Calculated properties

N occupying the oxygen site in a-InGaZnO₄, at an O site originally bonded to Ga at 1.89 Å, Zn at 1.95 Å, In at 2.12 Å | HSE06 hybrid DFT (remark: a learned potential made the glass; not checked against measurements, and a related check on crystals missed; a single hole may be bound too weakly; one site in one model; includes a lasting rearrangement of the glass) | effective correlation energy U: 0.03 eV